Simulation summary

Compound & Space group & Case & Method & Mean distance to the nearest neighbour [Å] & Shortest distance from Pt to its first shell of neighbours [Å] & Longest distance from Pt to its first shell of neighbours [Å] \\
\hline
PtNi7Si8 & Cm & +3% uniaxial strain along [010], other dimensions held & PBE & 2.321 & 2.394 & 2.798 \\